Task: estimate the DD-RSH-CAM result for the Er<sub>As</sub> defect in monoclinic As<sub>2</sub>Se<sub>3</sub> (P2<sub>1</sub>/c) (site 4e (3 × Se, mean bond length 2.42 Å)) (remark: this charge state isn't settled).
Answer: shortest Er–Se separation, defect charge +2 2.79 Å, Er off-site displacement, q = +2 1.25 Å, shortest Er–Se separation, defect charge 0 2.76 Å, Er off-site displacement, q = 0 0.72 Å, shortest Er–Se separation, defect charge -2 2.80 Å and Er off-site displacement, q = -2 0.72 Å

Q: What does r2SCAN on HSE06 geometries give for Ti on Zr's site next to interstitial F in monoclinic ZrO2 (P21/c) (charge -2, spin 1/2, about C1 symmetry, nucleus: Zr with 7 O at 2.03 to 2.33 Å, 3.74 Å from the atom with the most spin) (remark: hardly checked against measurements for such a metal; the isotropic part lacks core polarization; in a test radical the isotropic part was over 25% off the all-electron value)?
A: The axial hyperfine parameter b of ⁹¹Zr (defined by A∥ = a + 2b) is -0.70 MHz.

Q: What does r2SCAN give for the O-site Cl dopant in a-In<sub>2</sub>O<sub>3</sub> (mean of the values at the individual sites) (remark: a learned potential made the glass; not checked against measurements; a lower hop is often missed; one hop doesn't show how mobile it is)?
A: The minimum Cl jump barrier, charge state +1 is 1.06 eV.

Q: What does DD-PBE0 on HSE06 geometries give for B on Mg's site next to Ti on Mg's site in MgO (Fm-3m) (charge 0, spin 3/2, about C1 symmetry, nucleus: O with 1 B at 1.54 Å and 5 Mg at 2.08 to 2.33 Å, 4.44 Å from the atom with the most spin) (remark: a state with opposed spins is lower; the ground state is unsure)?
A: The ¹⁷O Fermi contact term is -20.8 MHz, the A<sub>dip</sub>(¹⁷O) (A∥ = A<sub>iso</sub> + 2A_dip) is -2.11 MHz, the ¹⁷O quadrupole coupling constant is -4.20 MHz and the atomic spin population (Voronoi partitioning) is 0.045 electrons.

Task: estimate the ωB97M-V//r2SCAN+rVV10 result for HBr adsorption on the bare tetragonal-phase SrTiO<sub>3</sub>(001) slab, SrO termination (coverage 0.83 per nm², reacted: split into Br (on Sr) and H (on O), 1 Br-H bond opened) (remark: not checked against measurements; the real surface's reconstruction is left out; other products may be lower).
Answer: energy of reactive adsorption from the gas phase, negative for exothermic adsorption -2.90 eV

Q: What does r2SCAN give for an O atom (bonded to 4 Zn; 3.25 Å from the defect) at interstitial H (charge -1; as a hydroxyl; nearest metals Zn at 2.4 Å, Zn at 2.7 Å, Zn at 2.7 Å, In at 2.8 Å and In at 2.9 Å) in a-In-Zn-O (cation ratio In:Zn = 1:3) (remark: not checked against measurements; a learned potential made the glass; it may ionize in a larger cell; metals trap two of the electrons, and in HSE06 such forms are almost never as stable as charge +1; includes a lasting rearrangement of the glass; without the cell's charged background, about 0.2 eV higher per unit of positive charge; with the core hole its sign may differ)?
A: The O 1s binding energy shift in the initial-state approximation, relative to the O mean in the pristine film is 0.31 eV and the initial-state O 1s core-level binding energy shift relative to the same atom in the defect-free structure is 0.33 eV.

Q: What does r2SCAN + Landauer transport give for Sn impurity at the fcc Ir Σ9 (114)[1-10] symmetric tilt GB (occupying Ir lattice sites, 0.8 solutes per nm²) (remark: this method missed its lab check on pure metals' clean boundaries; a lower structure may exist; may not be converged)?
A: The segregation-induced change in GB specific resistance is -0.014 fΩ m², the specific resistance is 0.536 fΩ m², the mean reflection coefficient for electrons is 52.3 % and the Landauer conductance divided by cross-sectional area is 0.9750 ×10¹⁵ S/m².

Q: What does r2SCAN on r2SCAN+rVV10 geometries give for a Si atom (in C3H9Si; bonded to 3 C, and to O of the surface) of reacted SiHMe3 (split into C3H9Si (on O) and H (on Zn)) on hydroxylated (0001) slab of wurtzite ZnO (bridging OH: 5.6 nm⁻²) (coverage 0.92 × 10¹⁴ cm⁻²) (remark: the slab has an unscreened polarization field; other products may be lower)?
A: The ground-state Bader charge of Si is 2.91 e, the Si Bader charge (core-hole state, incl. hole charge) is 2.27 e and the change in adsorbate Bader electron population from the ground state to the core-hole state (overestimates electron transfer) is 0.26.